Simulation summary

## ZnInGaO4 (R3m), La on Zn's site, ordered model, charge +1
r²SCAN results
displacement of La from the lattice site: 0.10 Å